Computed values

Calculations on a neutral Cd-site vacancy in cadmium zinc oxide CdZn₂O₃ [P3m1, No. 156] (supercell size: 24 atoms) with DFT (PBE) yield an average outward displacement of the defect's nearest neighbors of 0.075 angstrom and a largest displacement magnitude among host-lattice atoms of 0.163 angstrom.
Calculations on a neutral As-on-Ga antisite defect (next to 4 As) in In₂Ga₂As₃Sb [P3m1, No. 156] (supercell size: 32 atoms) with rev-vdW-DF2 yield an average outward displacement of the defect's nearest neighbors of 0.096 angstrom and a largest displacement magnitude among host-lattice atoms of 0.143 angstrom.